Computed values

Ta2IrB2 (P4/mbm), neutral Ir-on-Ta antisite, 30-atom cell, from the pure elements; PBEsol; energy of formation: 1.45 eV